Simulation summary

Calculations on V_Si near the polar-face nitrided SiO₂–4H-SiC interface (0.6 Å into the 4H-SiC from interface 1, the Si face, (0001), of 4H-SiC against nitrided SiO2, at a site bonded to 3 C + 1 N, Fermi level at the VBM of 4H-SiC, against Si) with HSE06 (remark: one site in one model; not checked against measurements) yield an E_f (q = -2) of 11.90 eV, an E_f (q = -3) of 14.87 eV and an E_f (q = -4) of 18.37 eV.

With r2SCAN+rVV10//rev-vdW-DF2, we obtain for SiH₂OC(CF₃)(CHC(CF₃)(O))/Rh(100) (remark: the same calculation in rev-vdW-DF2 missed its lab check; some starts fell apart, so it may be short-lived) an E_form relative to H₂O, CH₄, SiH₄, HF and H₂ gases of 6.26 eV.

Calculations on a Mo vacancy near the interface of a-HfO₂ on single-layer MoS₂ (3.0 Å into the monolayer MoS2 from interface 1, at a site bonded to 6 S, Fermi level at the VBM of monolayer MoS2, against bcc Mo) with HISS (remark: one site in one model; the carrier is trapped on other atoms nearby; a hybrid's energy for a metal is a doubtful reference; not checked against measurements) yield an E_f (q = -1) of 8.73 eV.

With r2SCAN+rVV10//rev-vdW-DF2, we obtain for Al(C₂H₅)Cl/NiAl(100) (Al-terminated) (remark: the same calculation in rev-vdW-DF2 missed its lab check) a formation energy (reference phases: Al(s), CH₄(g), HCl(g), H₂(g)) of -1.24 eV.